Simulation summary

crystal, case, functional, remark, result
the reaction (Cp)* → cyclo[CCHCHCHCH]* + H* on Ir(111) precovered with 3.9 N per nm², 1.03 nm² cell, optB88-vdW//rev-vdW-DF2, not checked against measurements, ΔE of reaction with adsorbates at infinite separation 0.61 eV
H2O* dissociation to OH* + H* at the (100) surface of rhodium, -, r2SCAN+rVV10//rev-vdW-DF2, not checked against measurements, ΔE of reaction with adsorbates at infinite separation -0.44 eV
"otherwise clean Si(001)-2×1, strained by +1.5% in its plane", "reaction SiH2Cl* → SiHCl* + H* (decomposition of an adsorbed fragment; the group's H moves to a surface Si atom that is two bonds from its site) at the two atoms of one dimer (Si-SiH2Cl and Si-Cl), 2.44 nm² cell", rev-vdW-DF2//r2SCAN+rVV10, not checked against measurements; a bare dimer is flat rather than buckled in some state; on this stretched face a flat dimer may be lower; the reference surface relaxed to a lower form, reaction energy for forming the product at the most favourable site found -0.77 eV
the reaction Al(CH3)2ClI* → Al(CH3)2I* + Cl* on Al/Cu-terminated η2-CuAl(001) (axes b < c < a), -, rev-vdW-DF2, this method puts whole depositions too far uphill, ΔE of reaction with adsorbates at infinite separation -0.24 eV
the reaction Al(CH3)* → Al* + CH3* on Al/Ni-terminated NiAl(110) precovered with 5.3 Al(CH3) per nm², 0.94 nm² cell, r2SCAN+rVV10//rev-vdW-DF2, this method puts whole depositions too far uphill, ΔE of reaction with adsorbates at infinite separation 1.60 eV
HCHO(ads) → CH2(ads) + O(ads) on Ru(0001) at a C2H5 precoverage of 5.9 nm⁻², in-plane cell area 1.02 nm², r2SCAN+rVV10//rev-vdW-DF2, "not checked against measurements; the layer rearranges into a higher form than its reference, and a lower one may exist", ΔE of reaction with adsorbates at infinite separation -1.27 eV